Ba3BiO4Sn (#12) was studied in r2SCAN, where its magnetic moment equals 0.00 μB/atom.